DFT results

1. SrPtGe (strontium platinum germanide) [#198]: DFT (r2SCAN) (remark: metallic, and in good metals electrons carry most of the heat) κel at room temperature from the Wiedemann–Franz relation 25 W/m·K, bulk-to-shear modulus ratio 3.52, longitudinal sound velocity 3.65 km/s, transverse speed of sound 1.66 km/s, average speed of sound 1.87 km/s, Debye temperature (ΘD) 192 K, κL,min 0.46 W/m·K
2. mullite-type PrMn2O5: hybrid DFT (HSE06) (remark: 4f moments left out) size of the largest magnetic moment inside any manganese atomic sphere 3.28 μ_B
3. MnPSe4 [C2/m]: r2SCAN+rVV10 magnetic moment 0.39 μ_B/atom
4. K4CdF6 (potassium cadmium fluoride) [#167]: r2SCAN shifted to the HSE06 gap photon energy hν at the 1 per micron onset of direct absorption 7.59 eV, calculated absorption threshold measured from the band-gap energy 0.76 eV, photon energy hν at the 10 per micron onset of direct absorption 8.04 eV, absorption coefficient at 589 nm from direct transitions 0.00 per μm, limiting efficiency of a 0.5-micrometre-thick solar cell based on the direct absorption spectrum 0.0 %
5. Y4Ag3 [I4/mmm]: DFT (r2SCAN) volume per atom 25.5 Å³ per atom
6. Sc3Ru4Sb (scandium ruthenium antimonide) [#166]: DFT (r2SCAN) density of states at the Fermi energy including spin-orbit interaction 0.59 per eV per atom
7. Hf-Pd-Au compound Hf2Pd2Au [#63]: DFT (r2SCAN) density of states at the Fermi energy including spin-orbit interaction 0.50 per eV per atom
8. Y2MgTiN (yttrium magnesium titanium nitride) [#123]: DFT (r2SCAN) perceptual lightness L* 73, colour parameter a* 0.00, colour coordinate b* -2, C* value in CIELAB color space 2
9. PtRuO4 (platinum ruthenium oxide) [#65]: DFT (r2SCAN) perceptual lightness L* 65, colour parameter a* -1, colour coordinate b* 0.00, C* value in CIELAB color space 1
10. Ag3BiBr2Cl6 [#12]: r2SCAN+rVV10 abs(m_spin) on Br (SOC) 0.17 μ_B
11. brannerite-type MgV2O6 [C2/m]: r2SCAN+rVV10 incompressibility 46 GPa
12. Sr2ScRhO5 [Cmc21]: DFT (r2SCAN) electron effective mass mn* (density of states) 4.4 m_0, effective DOS Nc (T = 300 K) 2.3e+20 per cm³, energy of the next conduction band above the lowest one 0.12 eV, effective mass (holes) 5.4 m_0, effective hole mass for density of states calculations 11 m_0, effective density of states in the valence band at room temperature 8.7e+20 per cm³